| formula | symmetry | case | theory | remark | result |
|---|---|---|---|---|---|
| cadmium zinc selenide (Cd3Zn4Se7) | R3 | neutral cadmium vacancy defect (VCd), 42-atom cell | HSE06 | - | calculated widest gap near the Fermi level 1.935 eV; calculated gap between filled and empty levels 0.000 eV |
| As4GaIn5P2 | P3m1 | silicon incorporated on the gallium sublattice (SiGa), 1 in 4 | GAM | doubtful: the moment doesn't fit the electron count, so bands are partly filled on this k-mesh | net spin moment of the cell 0.556 μB; largest spin moment on one atom 0.035 μB |
| SrZn | Pnma | (001) surface, 15.5 Å film | r2SCAN | - | surface energy 0.6 J/m² |
| intermetallic VRuRhZn | F-43m | (110) slab, 6.3 Å film | HSE06 | doubtful: it includes the strain energy of another functional's geometry | surface energy 2.7 J/m² |
| yttrium nickel aluminum germanide (Y2Ni4AlGe3) | P-4m2 | - | PBEsol | - | density of states within about 0.4 eV of the Fermi level 0.607 states/eV per atom |
| manganese titanium selenide (Mn2TiSe4) | Cm | (010) slab, 7.0 Å film | HISS | doubtful: it includes the strain energy of another functional's geometry | surface energy 0.3 J/m² |
| Sc3PdCu8 | P3m1 | neutral Pd-on-Cu antisite (site 3 of 4), 36-atom cell, from the pure elements | PBEsol | - | defect formation energy -0.8 eV |
| intermetallic La6GaSn2 | P-62m | (10-10) slab, 14.1 Å film | PBEsol | - | surface energy 1.0 J/m² |
| AgBO4Zn2 | I-42m | - | MACE-MPA-0 (machine-learned potential) | - | energy of formation -1.6 eV per atom |
| V2AlN | P63/mmc | - | PET-OMat-S (machine-learned potential) | - | bulk modulus 163 GPa |
| intermetallic Co2Pt5Ni3 | C2/m | (100) slab, 12.2 Å film | PBEsol | - | density of states within about 0.2 eV of the Fermi level 1.370 states/eV per atom; spin polarisation near the Fermi level -59.35 %; largest spin moment on one atom 2.028 μB |
| Ag2MnF6 | C2/m | O substituting for F (site 2 of 2), 8.33% O | PBEsol+U | - | net spin moment of the cell 5 μB; largest spin moment on one atom 3.015 μB |